Simulation summary

compound  symmetry  case  theory  remark  work function [eV]
LaNi4Si2 (101)  I4/mcm  7.7 Å thick  DFT-LDA  -  3.8
NpCu2Ge2 (100)  I4/mmm  4.0 Å thick  hybrid DFT (HSE06)  doubtful  4.3
TaW2S4Se2  Cm  sheet, 1 layer  r²SCAN+D3(BJ)  doubtful  5.5
MoNiB2  P21/m  (110) surface, 11.6 Å film  mBEEF  -  4.9
Ta2Al3  -  slab cut parallel to the (100) plane, ~9 Å thick, outermost Al replaced by Ge  DFT (r2SCAN)  -  4.1
Hf2PtAu  -  slab cut parallel to the (001) plane, film thickness ~13 Å, plane indexed on the ordered lattice  optB88-vdW  -  3.0
Zn2InAl2  I4/mmm  (100) surface, 5.9 Å film  DFT (r2SCAN)  -  4.4
V3W6Cr2  -  slab cut parallel to the (110) plane, film thickness ~8 Å, plane indexed on the ordered lattice  DFT (r2SCAN)  -  4.7
Zr3Au2Zn4  -  slab cut parallel to the (001) plane, t_film ≈ 14 Å, surface ∥ parent {10-11}_hex, Mg replacing the outermost Zn  DFT (PBEsol)  -  3.7
Y3Pt2AuZn3  -  (10-10) film, about 13 Å thick  v2-sregTM  -  3.5
SrCuNiP2 (100)  I-4m2  8.0 Å thick  rMS-RPBEl  -  3.3
Mg5LaAg4  P4/mmm  (110) surface, 9.3 Å film  hybrid DFT (HSE06)  -  3.7
FePd2Cu  -  slab cut parallel to the (100) plane, t_film ≈ 8 Å, surface ∥ parent {110}_tet, Ni replacing the outermost Cu  HISS  -  4.6
MgGa5  C2/m  (110) surface, 7.3 Å film  DFT (PBEsol)  -  4.0
SnSeTe  -  Fe incorporated on the Sn sublattice in a sheet, 1/8 substitution  r²SCAN+rVV10  -  5.2
LaNiCuSi2 (100)  P4/nmm  4.1 Å thick  DFT-LDA  -  3.1